First-principles data

| Crystal | Symmetry | System | Method | E_vac − E_CBM [eV] |
|---|---|---|---|---|
| (100) RbKS₃ surface | Cmc2₁ | 7.4 Å film | DFT-PBEsol | 2.90 |